{"compound": "amorphous-phase In₂O₃", "system": "O atom (bonded to 4 In at 2.07 to 2.17 Å), defect-free, quenched sample 5", "method": "LAK on r²SCAN geometries", "remark": "such values missed their lab check; a learned potential made the glass", "quadrupole coupling C_Q of ¹⁷O [MHz]": 2.16}